## 2H-MoS2 [P63/mmc], Nb on Mo's site next to a vacancy of S, 2H polytype, at the measured lattice, charge -1
r2SCAN results
remark: the vacancy's electrons may be shared out unevenly
average Bader charge of 2 Mo atoms 2.5 Å from the defect center: 1.02 e
average Bader charge of 2 S atoms 2.5 Å from the defect center: -0.72 e
QTAIM charge of a single S atom 2.6 Å away from the defect centre: -0.74 e
average Bader charge of 2 S atoms 3.3 Å from the defect center: -0.67 e
average Bader charge of 2 Mo atoms 3.4 Å from the defect center: 1.21 e
average Bader charge of 2 S atoms 3.4 Å from the defect center: -0.69 e

## bare Mo(110), surface Mo atom (bonded to H and 10 Mo, and to Al of the adsorbate; 0.1 Å above the adsorbate-free surface's top heavy atom; one of 3 alike) beside reacted AlH3(NMe3) (split into C3H11AlN (on Mo) and H (on Mo)), coverage 0.89 per nm²
r2SCAN on r2SCAN+rVV10 geometries results
remark: other products may be lower
Mo Bader charge (ground state): -0.02 e
Mo Bader charge (core-hole state, incl. hole charge): -0.51 e
range of initial-state Mo 3d5/2 core-level shifts among like atoms (max − min): 0.09 eV

## an extra Mo atom in amorphous Ta3N5, charge +2, mean over cells' lowest sites
r2SCAN results
remark: a learned potential made the glass
net Bader charge of Mo: 1.70 e
total spin moment of the cell: 0.0 μ_B

## hexagonal niobium disilicide [P6222, #180], Mo diffusing interstitially
r2SCAN results
Q_Bader(Mo), lowest-energy state: -0.14 e
μ(Mo) in the lowest-energy state: 0 μ_B
ΔV_rel (ground state): 20.0 Å3
d_min(Mo-Si) in the lowest-energy configuration: 2.34 Å
d_min(Mo-Nb) in the lowest-energy configuration: 2.56 Å